Within HSE06, indium incorporated on the tin sublattice in rutile O2Sn (P42/mnm) (charge 0, spin 1/2, about Cs symmetry, nucleus: Sn with 6 O at 2.04 to 2.07 Å, 4.74 Å from the atom with the most spin) (remark: the isotropic part lacks core polarization) is found to have a ¹¹⁹Sn isotropic hyperfine parameter of 11.7 MHz and an anisotropic part (A∥ − a)/2 of the ¹¹⁹Sn hyperfine interaction of 0.34 MHz.